DFT-PBEsol gives a sheet of W2ReMoO8 (remark: doubtful) a density of states within about 0.4 eV of the Fermi level of 0.281 states/eV per atom.
SCC-DFTB (tight binding) gives an As_Si center in β-tin silicon (on 1 of 32 sublattice sites) a density of states within about 0.4 eV of the Fermi level of 0.393 states/eV per atom.